Simulation summary

PbMgLi2Se3S (P1)
functional: GGA-PBEsol
lowest Γ-point phonon frequency excluding acoustic modes (imaginary reported as negative): 55.73 cm-1

ordered ZnGe0.5Si0.5N2 (I-4)
functional: PET-MAD-S 1.6 (machine-learned potential)
remark: without LO-TO splitting
highest optical phonon frequency at Γ: 820 cm-1

BaBeSi (Pnma)
functional: r²SCAN
mean density of states in a window of roughly ±0.4 eV centred on EF: 0.245 states/eV per atom
polycrystalline shear modulus in the Voigt-Reuss-Hill approximation: 18.77 GPa
VRH Young's modulus: 48.79 GPa
Poisson's ratio νH in the Hill approximation: 0.300
longitudinal sound speed in the polycrystalline material: 4.173 km/s
aggregate shear-wave velocity VS: 2.230 km/s

ordered In0.25Ga0.75Sb0.25As0.75 (Pm)
functional: PBE0
remark: doubtful: it includes the strain energy of another functional's geometry
energy relative to the composition-weighted average of InGa3Sb4 and InGa3As4 in their Pm forms: 4.326 meV atom⁻¹

Pd3Ba2 (Immm)
functional: HSE
calculated energy band gap: 0.00 eV

ordered TiNbSe0.5S0.5 (Imma), +1.12% shear deformation between [010] and [001]
functional: HSE06+D3(BJ)
calculated energy band gap: 0.00 eV

Y2ScAlN4 (Pmmm)
functional: PET-MAD-S 1.6 (machine-learned potential)
polycrystalline shear modulus in the Voigt-Reuss-Hill approximation: 123.4 GPa
VRH Young's modulus: 299.2 GPa
Poisson's ratio νH in the Hill approximation: 0.212
longitudinal sound speed in the polycrystalline material: 8.178 km/s
aggregate shear-wave velocity VS: 4.943 km/s
Debye temperature from elastic constants: 699.7 K

Li4S3OH4 (Pm)
functional: r²SCAN
mean atomic volume: 13.4 Å^3/atom

MoAs (P4/nmm)
functional: HISS
remark: without LO-TO splitting
highest optical phonon frequency at Γ: 296 cm-1

Ni2FeTe4 (C2/m), (001) biaxial strain, ε = +2%
functional: PBEsol+SOC
mean density of states in a window of roughly ±0.2 eV centred on EF: 0.859 states/eV per atom

AgLiSe (F-43m)
functional: GGA-PBEsol
mean atomic volume: 19.3 Å^3/atom

In5NAs4 (Imm2)
functional: r²SCAN
density ρ: 5.812 g/cc
average nearest-neighbor distance: 2.458 Å
unit-cell parameter a: 4.153 Å
b-axis lattice constant: 20.99 Å
cell length c: 5.820 Å
average distance from the In site to its first coordination shell: 2.498 Å